Calculations on a surface Ir atom (bonded to 9 Ir, and to C of the adsorbate; 0.2 Å above the adsorbate-free surface's top heavy atom; one of 2 alike) beside intact adsorbed benzotriazole on pristine Ir(111) (coverage 0.98 × 10¹⁴ cm⁻²) with r2SCAN on r2SCAN+rVV10 geometries yield a Bader effective charge of iridium in the ground state of 0.04 e, a final-state Bader charge of Ir, including the core-hole charge of -0.12 e and a full span of initial-state Ir 4f7/2 XPS shifts within the set of like atoms (highest − lowest) of 0.06 eV.